InGaAl2O6 in C2/c, (001) surface, 10.4 Å film; r2SCAN+D3(BJ)-ATM; conduction band minimum below the vacuum level: 4.9 eV
TbOCl in P4/nmm, (1 0 0) surface, slab thickness = 3.9 Å; N12-SX; conduction band minimum below the vacuum level: 1.7 eV
NbRbAsO5Cl in P4/nmm, (1 0 0) surface, slab thickness = 10.0 Å; DFT (PBEsol); conduction band minimum below the vacuum level: 4.2 eV
V2TiBaO8 in P-3m1, (10-10) surface, slab thickness = 9.5 Å; vdW-DF3-opt1; conduction band minimum below the vacuum level: 4.8 eV
Cu2CoBr4 in I-42m, (101) surface, 14.8 Å film; DFT (PBEsol); conduction band minimum below the vacuum level: 5.0 eV
perovskite YLaO3, (0 0 1) surface, slab thickness = 8.8 Å; hybrid DFT (HSE06); conduction band minimum below the vacuum level: 1.5 eV
LuGdO3 in Pnma, (0 0 1) surface, slab thickness = 11.2 Å; DFT (PBEsol); conduction band minimum below the vacuum level: 2.4 eV
InSbGeTe4 in R3m, two-dimensional (2D) nanosheet, layer count 1; HSE03 (remark: doubtful); conduction band minimum below the vacuum level: 4.3 eV
Hf3S3Se2Te, neutral S antisite on the Se site in a sheet, periodic cell with 36 atoms; AM05 (remark: doubtful); conduction band minimum below the vacuum level: 4.9 eV
PbFAt, substitutional Ge impurity at the Pb site in a sheet, 1 in every 8 substituted; hybrid DFT (HSE06) (remark: doubtful); conduction band minimum below the vacuum level: 4.1 eV
ordered In0.2Ga0.8P in I-4m2, (1 0 0) surface, slab thickness = 7.8 Å; mBEEF; conduction band minimum below the vacuum level: 4.1 eV
B3N2P in I-4m2, (100) surface, 6.9 Å film; HISS; conduction band minimum below the vacuum level: 4.0 eV